DFT results

We ran HSE06 on Sc replacing Sn (Sc_{Sn}) in rutile tin(IV) oxide (total spin moment of 2 μB in the +1 charge state and 1 μB in the 0 charge state) (remark: the carrier changes its orbital on the way; from an extrapolated curve; such barriers missed their lab check, and real ones can be far lower) and found that its height of the crossing point above the initial-state minimum in the configuration coordinate diagram, electron capture at q = +1 is 0.28 eV, its activation barrier for capture of an electron at charge +1, Marcus model is 0.38 eV, its classical hole-capture energy barrier from the crossing of the configuration-coordinate curves, initial charge 0 is 0.16 eV and its Marcus activation energy for hole capture by the defect in charge state 0 is 0.16 eV.
When the band of the antisymmetric C-H stretch of CH3 bonded to Si (4 modes per cell) at the reacting site after the step SiMe3* → SiMe2* + Me* (earlier: SiMe3(NMe2) dissociates at its bond to NMe2) on bare Ir(111) (1.0 nm² cell) is calculated with PBEsol (remark: not checked against measurements; the product may have lower forms), the out-of-plane IR intensity per cell is 7.5 km/mol.
When a free-standing 0.61 nm diameter [10-10] nanowire of Al3Ni2 (P-3m1) (15 atoms per unit cell, composition Al9Ni6) is calculated with PBEsol on rescaled r2SCAN geometries (remark: this method missed its lab check on elements' work functions), the Φ is 4.26 eV.
When an O atom (neighbours Ga at 1.86 Å (which has 4 O), Ga at 1.91 Å (4 O), Zn at 2.05 Å (4 O), Zn at 2.05 Å (4 O); 3.43 Å from the defect) at an O vacancy (charge +2; the missing O was bonded to 1 Ga and 2 Zn; nearest metals Zn at 2.5 Å, Zn at 2.5 Å, Ga at 2.9 Å, Ga at 3.1 Å and Ga at 3.4 Å) in amorphous Ga-Zn oxide (Ga:Zn = 1:2) is calculated with r2SCAN with a full core hole (remark: such values missed their lab check; a learned potential made the glass; includes a lasting rearrangement of the glass), the O K-edge absorption onset shift relative to the same atom without the defect is 0.23 eV and the O K-edge XAS centroid shift vs. the same atom in the defect-free structure is 0.12 eV.
We ran HSE06-D3//r2SCAN+rVV10 on Zr(NMe2)4 adsorbed on Ge(100)-(2×1), with one OH and one H on each dimer, and every OH on the same side of the row (undissociated, 0.78 molecules/nm²) (remark: not checked against measurements; at best metastable, as a reacted form is lower in r2SCAN+rVV10) and found that its adsorbate binding energy Eb (more negative = stronger binding) is -1.35 eV.
We ran LAK on r2SCAN geometries on an O atom (bonded to 4 In; 3.25 Å from the defect) at interstitial H (charge +1; as a hydroxyl; nearest metals Zn at 2.4 Å, In at 2.6 Å, Zn at 2.8 Å, In at 2.9 Å and In at 2.9 Å) in a-InZnO (In:Zn = 2:1) (remark: such values missed their lab check; a learned potential made the glass) and found that its ¹⁷O quadrupolar coupling constant C_Q is -1.75 MHz.
When the aqueous cleavage of the Ti-N bond of Ti(OH)3-NHTi(OH)3 (a cluster model of the oxidised surface of a nitride of Ti) by water (3 further explicit waters, in pure water, hydrolysis) is calculated with PBE0-D3(BJ)/SMD//B3LYP-D4 (remark: this method missed its lab check; the metal has fewer neighbors than in many solids, so may react far more easily than its film; the metal may hold too few waters; ωB97M-V's barriers on metals are below measured ones; forms with a further bridge, which can be much lower, were left out), the overall free-energy barrier ΔG‡ (25 °C, largest climb from the reactants or any earlier minimum) is 22.7 kJ mol⁻¹ and the lg(k/s⁻¹) per bond from Eyring theory in pure H2O at 25 °C is 8.8.
We ran LAK on r2SCAN geometries on an In atom (bonded to 6 O; 3.05 Å from the defect) at interstitial H (charge -1; as H on metal; nearest metals Ga at 1.6 Å, Ga at 2.3 Å, Ga at 2.5 Å, Ga at 2.7 Å and Ga at 3.0 Å) in amorphous In-Ga-Zn oxide (In:Ga:Zn = 2:3:1) (remark: such values missed their lab check, which had only other elements; a learned potential made the glass; usually not the lowest form at this charge; the sign means little, as η is near 1) and found that its ¹¹⁵In quadrupolar coupling constant C_Q is 237 MHz.
When the N–Zn complex (N_{O}–Zn_{In}) in cubic diindium trioxide (charge +3, spin 1/2, on the In site with 6 O at a mean 2.19 Å, about C1 symmetry, nucleus: O with 1 N at 1.33 Å and 2 In at 2.29 to 2.31 Å, 1.33 Å from the atom with the most spin, mean of 2 alike) is calculated with HSE06, the isotropic part of the ¹⁷O hyperfine tensor is -17.0 MHz, the anisotropic ¹⁷O hyperfine coupling constant b (A∥ = a + 2b) is -28.4 MHz, the ¹⁷O CQ is -11.7 MHz, the asymmetry of the EFG tensor is 0.59, the local spin population from Voronoi analysis is 0.154 electrons and the atomic s spin population ρs (PAW sphere) is 0.003 electrons.
When F diffusing interstitially in molybdenum monocarbide (P-6m2) (kick-out path with F replacing lattice C, slowest axis, lying in the (001) plane) is calculated with r2SCAN+rVV10 + harmonic transition-state theory on rescaled r2SCAN geometries and vibrations (remark: not checked against measurements; most of the impurity would be trapped at vacancies, so a measured diffusivity would be lower), the common logarithm of the diffusion constant in m² s⁻¹ at 100 °C is -42.4, the common logarithm of the diffusion constant in m² s⁻¹ at 400 °C is -26.5, the common logarithm of the diffusion constant in m² s⁻¹ at 800 °C is -19.1, the apparent activation energy of the diffusion coefficient at 400 °C is 2.64 eV and the log10 D0 (D0 in m²/s, T = 400 °C) is -6.7.
We ran r2SCAN+rVV10 on Bi/Sc co-doped CaTiO3 perovskite (4 Bi replacing Ca and 4 Sc replacing Ti per 8 f.u.) (one SQS, cell shape and volume relaxed to zero stress, space group Cc) (remark: not checked against measurements) and found that its calculated energy band gap is 2.9 eV.
When the N–N complex (N_{O}–N_{O}) in o-hafnium(IV) oxide (Pca21) (charge -1, spin 1/2, on the O site with 3 Hf at a mean 2.10 Å and the O site with 4 Hf at a mean 2.18 Å, about C1 symmetry, nucleus: O with 3 Hf at 2.05 to 2.13 Å, 2.81 Å from the atom with the most spin) is calculated with DD-PBE0 on HSE06 geometries (remark: this charge is never the stable one; the electron may be partly the host's own), the isotropic part of the ¹⁷O hyperfine tensor is -9.07 MHz, the anisotropic ¹⁷O hyperfine coupling constant b (A∥ = a + 2b) is -4.11 MHz, the ¹⁷O CQ is 1.90 MHz and the local spin population from Voronoi analysis is 0.023 electrons.